DFT results

We ran optB88-vdW on Cu2O (space group Pn-3m) (+2.4% biaxial strain in the (111) plane, other dimensions held) and found that its lowest optical phonon frequency at Γ (imaginary shown as negative) is -41.76 cm-1. We ran PET-OMat-S (machine-learned potential) on RuNi2Al (space group Fm-3m, No. 225) and found that its lowest optical phonon frequency at Γ (imaginary shown as negative) is 136.0 cm-1. When corderoite (Hg3S2Cl2) (at 1 GPa) is calculated with DFT (PBE), the lowest optical phonon frequency at Γ (imaginary shown as negative) is 23.67 cm-1. When wurtzite indium antimonide (space group P6_3mc, No. 186) is calculated with DFT (PBE), the lowest optical phonon frequency at Γ (imaginary shown as negative) is 29.28 cm-1. We ran optB88-vdW on cubic strontium titanate and found that its lowest optical phonon frequency at Γ (imaginary shown as negative) is -73.27 cm-1. When wurtzite zinc sulfide (+1.2% biaxial strain in the (0001) plane) is calculated with DFT (PBE), the lowest optical phonon frequency at Γ (imaginary shown as negative) is 67.76 cm-1 and the ⟨ε∞⟩ is 5.856. Experimentally, unstrained ZnS (phase not stated) has an electronic permittivity of 5.2 (optical dielectric constant). We ran SevenNet-0 (machine-learned potential) on MgMn2Se4 (space group Fd-3m, No. 227) and found that its lowest optical phonon frequency at Γ (imaginary shown as negative) is 50.96 cm-1. When Ca3AsSb (space group Pmm2) is calculated with LAK, the lowest optical phonon frequency at Γ (imaginary shown as negative) is 78.18 cm-1. We ran DFT (PBE) on RuSi2 (space group Fm-3m) and found that its lowest optical phonon frequency at Γ (imaginary shown as negative) is 247.2 cm-1. We ran Buckingham (force field) on rutile (titanium dioxide) (-2% biaxial strain in the (001) plane) and found that its lowest optical phonon frequency at Γ (imaginary shown as negative) is 102.8 cm-1. When VTi2GeSi5 (space group I4mm, No. 107) is calculated with PET-OMat-S (machine-learned potential), the lowest optical phonon frequency at Γ (imaginary shown as negative) is 117.2 cm-1. We ran GFN1-xTB (tight binding) on WMo3S8 (space group P-6m2, No. 187) (remark: doubtful: it relaxed to a cell whose proportions differ from the given one's by over 8%) and found that its lowest optical phonon frequency at Γ (imaginary shown as negative) is 13.78 cm-1.